{"formula": "O vacancy in the vicinity of the a-InGaZn₄O₇/a-Al₂O₃ interface", "case": "a-Al₂O₃ side, 4.1 Å from interface 1, site with 3 Al nearest neighbors", "xc": "HSE06", "remark": "one site in one model; one charge is only metastable; not converged with the cell's size; this method missed its lab check", "transition level above valence band of amorphous InGaZn4O7 (+1/0) [eV]": 2.90, "transition level below conduction band of amorphous InGaZn4O7 (+1/0) [eV]": -0.43, "transition level above valence band of amorphous Al2O3 (+1/0) [eV]": 2.99, "transition level below conduction band of amorphous Al2O3 (+1/0) [eV]": 2.45}
{"formula": "vacant O site with 2 N occupying 2 adjacent O sites, near the amorphous HfO₂/amorphous InGaZn₄O₇ interface", "case": "z = 0.6 Å into amorphous InGaZn₄O₇, with z = 0 at interface 1", "xc": "TASK", "remark": "one site in one model; one charge is only metastable; includes a wider rearrangement of the stack; the same calculation in HSE06 missed its lab check", "transition level above valence band of amorphous InGaZn4O7 (0/-1) [eV]": 4.06}